Calculated properties

Task: estimate the HSE06 on r2SCAN+rVV10 geometries result for polar o-phase ZrO2 (Pca21, No. 29) with anion-site fractions of 1.56% N and 1.56% F (homogeneous switching via polar/spacer layer exchange, stress-free Zr32O62NF cell).
Answer: calculated energy band gap (at the transition state) 5.06 eV

Task: estimate the r2SCAN-D4/SMD//B3LYP-D4 result for the aqueous etch step in which HF and H3O⁺ together break the Si-O bond of the Ti-silicate cluster SiF3-OTi(OH)3 (3 additional explicit water molecules, 1 M preassociated etchant, associative pathway) (remark: this method missed its lab check; includes the metal's uptake of water; the metal may hold too few waters; forms with a further bridge, which can be much lower, were left out).
Answer: product-complex free energy at 25 °C, referenced to the free reactants -10.0 kJ/mol

Task: estimate the LAK on r2SCAN geometries result for a Zn atom (bonded to 4 O; 3.49 Å from the defect) at an O vacancy (charge +2; the missing O was bonded to 2 In and 1 Zn; nearest metals In at 2.4 Å, Zn at 2.6 Å, In at 2.8 Å, In at 3.0 Å and In at 3.1 Å) in amorphous In-Zn oxide (In:Zn = 2:1) (remark: such values missed their lab check; a learned potential made the glass).
Answer: ⁶⁷Zn NQCC (C_Q) 24.9 MHz

Q: What does HSE06 on r2SCAN geometries give for an In atom (neighbours O at 2.09, 2.12, 2.18 and 2.18 Å; H at 1.81 Å; nearest metal Zn at 2.87 Å; 1.81 Å from the defect) at interstitial H (charge -1; as H on metal; nearest metals In at 1.8 Å, Zn at 1.9 Å, Ga at 2.7 Å, Zn at 2.8 Å and In at 3.6 Å) in amorphous In-Ga-Zn oxide (In:Ga:Zn = 2:1:2) (remark: such values missed their lab check, which had only other elements; a learned potential made the glass; usually not the lowest form at this charge; includes a lasting rearrangement of the glass)?
A: The quadrupole coupling constant C_Q of ¹¹⁵In is 294 MHz and the ηQ is 0.57.

Task: estimate the r2SCAN+rVV10 on rev-vdW-DF2 geometries result for an ordered monolayer of the phosphonic acid C6H6F9O3P (R-PO(OH)2 → RPO3H* + ½ H2, R = 1H,1H,2H,2H-perfluorohexyl) on bare (111)-oriented aluminum surface (1-molecule cell, 2.9 molecules/nm²) (remark: this kind of calculation missed its lab check; such changes were mostly too negative; a thicker slab binds a little more weakly).
Answer: Φ_coated − Φ_uncoated -0.47 eV

Q: What does optB86b-vdW on r2SCAN geometries give for Bi on N's site in Mo2N (I41/amd) (remark: not checked against measurements; the host's order may not be its lowest; the perfect host can distort, which makes this less sure)?
A: The solution energy of Bi relative to bulk Bi and N2 is 10.42 eV.

Q: What does r2SCAN+rVV10 give for a lone Cr adatom at a step of Ag(100) whose edge runs along a close-packed row?
A: The first-neighbor distance to Ag at the foot of the step is 2.75 Å, the q_Bader at the step foot is 0.54 e and the magnitude of the Hirshfeld spin moment at the step's foot is 4.59 Bohr magnetons.

Q: What does r2SCAN+rVV10//rev-vdW-DF2 give for gaseous Ce2(OtBu)8 in the saturated vapor over solid Ce2(OtBu)8 (molecular crystal, space group P21/c, Z = 2 in the primitive cell) (remark: the same calculation in rev-vdW-DF2 missed its lab check on differences between like compounds; melting and decomposition are ignored; a very soft mode may overstate the entropy and pressure)?
A: The mole fraction x at the 1 Torr vapor-pressure temperature is 0.00036.